First-principles data

Q: What does vdW-DF3-opt2 give for ZnCd3O4 in Pm-3m (remark: doubtful: the cell and its end members may not have kept one structure)?
A: The energy of mixing from ZnO and CdO in the Fm-3m structure is 70.60 meV/atom.